First-principles data

compound & space group & theory & volume per atom [A^3/atom] \\
\hline
Pu3Br7F & Cm, No. 8 & r2SCAN+rVV10 & 34.3 \\
ReTlO2F4 & P-42_1m, No. 113 & r2SCAN+rVV10 & 17.4 \\
Ta2YN4 & Cmcm, No. 63 & DFT (r2SCAN) & 11.7 \\
SnGaIBr4 & C2/m, No. 12 & r2SCAN+rVV10 & 43.4 \\